| Crystal | Symmetry | System | Theory | Result |
|---|---|---|---|---|
| α-Al2O3 | R-3c | phosphorus substitutional on oxygen, charge -1 | HSE | distance from P to Al (the 2 nearest Al) 2.08 Å; stretching force constant between P and Al (the 2 nearest Al) 20.2 eV/Å²; distance from P to Al (the 3rd to 4th nearest Al) 2.16 Å; stretching force constant between P and Al (the 3rd to 4th nearest Al) 14.6 eV/Å² |
| wurtzite AlN | P63mc | P on N's site, charge +1, 1 unpaired electron | GGA-PBEsol | distance from P to Al (the nearest Al) 2.22 Å; distance from P to Al (the 2nd nearest Al) 2.23 Å; distance from P to Al (the 3rd nearest Al) 2.25 Å; distance from P to Al (the 4th nearest Al) 2.25 Å |